Calculated properties

single Nb adatom on a free monolayer of MoS2, with one top S in 16 missing, prior to any reaction with the substrate by r2SCAN+rVV10 (remark: this method missed its lab check) → E$_{bind}$ vs. free atom (> 0 if bound) 5.54 eV